Calculated properties

Calculations on Y replacing Eu (YEu) in EuCd2As2 in P-3m1 (1/6 substitution) with DFT-r2SCAN yield a DOS within ~0.4 eV of E_F of 0.338 states/eV per atom, a spin polarization near the Fermi level of 58.11 %, a net spin magnetic moment per cell of 35.57 Bohr magnetons and a largest atomic spin magnetic moment of 6.855 Bohr magnetons. Calculations on Pt replacing Cu (PtCu) in RuCuAl4 in P4/mmm (12.5% Pt substitution) with DFT-PBE yield a DOS within ~0.4 eV of E_F of 0.369 states/eV per atom.